{"compound": "hexagonal cesium scandium telluride CsScTe2", "space_group": "P63/mmc", "method": "DFT (PBEsol)", "remark": "doubtful", "mean electronic dielectric constant ε∞": 8.537, "orientationally averaged refractive index in the long-wavelength limit": 2.922}